DFT results

| Compound | Symmetry | System | Functional | Remark | Result |
|---|---|---|---|---|---|
| Al₅N₃As₂ | C2 | - | r²SCAN+D3(BJ)-ATM+SOC | doubtful | directionally averaged hole effective mass (harmonic mean) 1.377 mₑ |
| CdZn4S2Se3 | Imm2 | -2% biaxial strain in the (100) plane | TM | - | calculated band-gap energy 1.42 eV |
| LaNiO₆I | P312 | - | HISS | - | net spin moment 0.22 μ_B/atom |
| CdGd₃O | R-3m | - | DFT-PBEsol | - | net spin moment 0.00 μ_B/atom |
| NbS₂ | Pa-3 | - | DFT-r2SCAN | - | density of electronic states g(E) within roughly 0.4 eV on either side of the Fermi level 0.895 states/eV per atom |
| TiMo₄Ge₃ | I4/mmm | in the TiRu₄Ge₃ lattice | DFT-r2SCAN | - | compression modulus 300 GPa |
| Au₂HgSiS₃Se | Cm | - | DFT-HSE06 | doubtful: it relaxed to a cell whose proportions differ from the given one's by over 8% | calculated band-gap energy 1.58 eV |
| Ba₃Bi₂O₇ | I4/mmm | +3% (001) biaxial strain | DFT-r2SCAN | - | density of electronic states g(E) within roughly 0.4 eV on either side of the Fermi level 0.145 states/eV per atom; strain energy per atom 17.56 meV per atom; direction-averaged in-plane stress σip (positive for tension) 5.122 GPa |
| WFe₂Ni | P4/mmm | +1.6% (001) biaxial strain | DFT (LDA) | doubtful | strain energy per atom 6.600 meV per atom; direction-averaged in-plane stress σip (positive for tension) 5.822 GPa |
| NiAg₂CuO₄ | P2/m | (001) plane strained biaxially by +1%, remaining dimensions unchanged | DFT-r2SCAN | - | density of electronic states g(E) within roughly 0.2 eV on either side of the Fermi level 0.287 states/eV per atom; spin polarisation near the Fermi level 6.12 %; maximum local spin moment 0.859 μ_B; strain energy per atom 2.002 meV per atom; direction-averaged in-plane stress σip (positive for tension) 3.116 GPa |
| AlB₃N₄ | Amm2 | - | DFT-HSE06 | - | calculated band-gap energy 6.17 eV |
| RuFeP₂ | P2₁/m | - | PET-OMat-S (machine-learned potential) | - | formation energy from the elements -0.57 eV per atom |